Au₂KRbS₂ (space group Amm2) / HSE06 / a 6.965 Å / lattice parameter b 6.553 Å / c lattice constant 8.008 Å
L12 MnPt3 (space group Pm-3m), Ge substituting for Mn, 1 in 8 / PBEsol / electronic DOS in a window of about ±0.4 eV centered on the Fermi energy 0.804 states/eV per atom / electron spin polarization in an energy window around EF 32.99 % / cell spin magnetic moment 29.51 μB / largest local spin magnetic moment μ_spin 3.761 μB
BiZrHf (space group Pnma) / HSE06 (remark: doubtful: it includes the strain energy of another functional's geometry) / heat of formation -0.33 eV per atom
GaNi₄Ta (space group C2/m) / HISS / electronic DOS in a window of about ±0.2 eV centered on the Fermi energy 0.301 states/eV per atom
BiNiLaBaO₆ (space group Cm), Mo_Bi defect, substitution level 1/4 / r2SCAN (remark: doubtful) / a 9.975 Å / lattice parameter b 5.778 Å / c lattice constant 5.806 Å / mean dopant–neighbour distance over the 6 closest atoms 1.932 Å / relative change in volume per atom -0.302 %
Cs₆OTe₂ (space group P3̄), I_Te defect, substitution level 1/6 / MVS / calculated largest gap near EF 1.903 eV / calculated energy separation between the highest filled and lowest empty states 0.000 eV
InAl3P4 (space group Cm), Ga substituting for Al (site 3 of 3), 1 in 18 / r2SCAN / a 14.63 Å / lattice parameter b 3.936 Å / c lattice constant 6.819 Å / mean dopant–neighbour distance over the 4 closest atoms 2.392 Å / relative change in volume per atom -0.039 %
Ti2TaCo3 (space group P4/mmm), (101) surface, 8.2 Å film / SevenNet-l3i5 (machine-learned potential) / surface energy 1.75 J/m2
NbTa₂K₃O₉ (space group Cmmm), neutral Fᵢ defect, 30-atom supercell, referenced to the pure elements / PBEsol / energy of formation 0.96 eV
ZnBi2F8 (space group C2/m) / PET-MAD-S 1.6 (machine-learned potential) / heat of formation -2.61 eV per atom
(110)-oriented Zr₄NO surface (space group I4₁md), 8.0 Å thick layer / vdW-DF3-opt2 / workfunction 3.68 eV
(001)-oriented Pd₄CaGe₂ surface (space group P4₂/mnm), 5.8 Å thick layer / HSE06 / workfunction 4.07 eV
Sr₃BaS₄ (space group P4/mmm) / PBEsol / cell volume per atom 28.0 Å^3/atom
HfPd4Al3 (space group R-3m), (11-20) surface, 8.8 Å film / HSE06 (remark: doubtful: it includes the strain energy of another functional's geometry) / surface energy 1.37 J/m2
Ta2Pt (space group I4/mmm), (101) surface, 13.7 Å film / vdW-DF-C09 / calculated band-gap energy 0.00 eV
La4Y4Sc (space group I4/mmm) / PBEsol+SOC (remark: without LO-TO splitting) / ω_max(Γ) 151 1/cm
Ga2Al2PAs3 (space group Pmm2) / r2SCAN / Voigt–Reuss–Hill shear modulus 48.21 GPa / Young's modulus E in the Hill approximation 120.0 GPa / ν (Hill average) 0.244 / theoretical Vickers hardness (Hv, empirical model) 7.280 GPa / longitudinal wave velocity of the polycrystalline aggregate 5.821 km s⁻¹ / polycrystalline transverse sound velocity 3.386 km s⁻¹
(112̄0)-oriented AlCu₃Ag₄ surface (space group R3m), 4.2 Å thick layer / r2SCAN / average nearest-neighbor distance ⟨dNN⟩ 2.568 Å / film thickness t from the outermost nuclear positions 2.927 Å / shortest interatomic distance 2.314 Å
TeS (space group C2) / RPA@r2SCAN (remark: doubtful: the cell and its end members may not have kept one structure) / mixing energy relative to S and Te in the P3221 structure 12.15 meV/atom
Cd₂BaCs₂O₄ (space group C2/m) / HSE06 / cell volume per atom 22.8 Å^3/atom
MnFeAs (space group F-43m), (110) surface, 7.7 Å film / PBEsol (remark: doubtful) / workfunction 4.55 eV
WAl, (001) film, about 11 Å thick / HSE06 / workfunction 3.93 eV
ReMoS₄ (space group Pc) / TM (remark: doubtful: it includes the strain energy of another functional's geometry) / heat of formation -0.68 eV per atom
Zr3W3Al2C4 (space group P-3m1), neutral Al vacancy, 48-atom cell / HSE06 / electronic DOS in a window of about ±0.4 eV centered on the Fermi energy 0.315 states/eV per atom